Relaxed structures from a DFT study of the aqueous cleavage of the Si-Cl bond of Si(SiH3)3-Cl (a cluster model of silicon after a halogen's etch) by OH⁻; 2 further explicit waters

They can include metastable forms and fragments. Learned potentials proposed many of the starting structures.

The reactants' complex (1 Cl, 14 H, 3 O and 4 Si atoms, charge -1, singlet), relaxed in B3LYP-D4 in a continuum of water:
22
pbc="F F F"
Si 1.854 -1.721 0.531
Si 1.317 0.541 0.203
Si 1.008 1.092 -2.063
Si -0.209 1.539 1.681
Cl 3.144 1.544 0.727
O -1.327 -1.656 1.781
O -2.813 1.048 -1.524
O -1.804 -1.176 -0.706
H 3.201 -1.934 -0.067
H 0.895 -2.634 -0.136
H 1.931 -2.031 1.981
H 2.344 1.1 -2.716
H 0.143 0.103 -2.75
H 0.408 2.445 -2.187
H -1.623 1.288 1.319
H 0.054 1.075 3.067
H 0.044 3.004 1.619
H -1.132 -2.602 1.84
H -2.494 1.728 -0.915
H -1.491 -1.483 0.781
H -1.066 -1.442 -1.27
H -2.384 0.172 -1.194

The products' complex (1 Cl, 14 H, 3 O and 4 Si atoms, charge -1, singlet), relaxed in B3LYP-D4 in a continuum of water:
22
pbc="F F F"
Si -0.475 1.619 2.541
Si 0.33 0.434 0.674
Si 2.678 0.442 0.685
Si -0.404 1.499 -1.295
Cl -3.118 -1.483 0.67
O -0.122 -1.181 0.714
O -2.15 -1.856 -2.346
O 0.522 -2.525 -1.632
H -1.955 1.757 2.511
H -0.093 0.936 3.807
H 0.123 2.982 2.541
H 3.214 -0.192 1.919
H 3.168 1.844 0.62
H 3.208 -0.3 -0.491
H -1.887 1.556 -1.38
H 0.117 2.894 -1.302
H 0.112 0.803 -2.503
H -1.111 -1.34 0.738
H -1.21 -2.097 -2.198
H -2.503 -1.731 -1.437
H 0.38 -2.093 -0.758
H 1.177 -1.967 -2.077
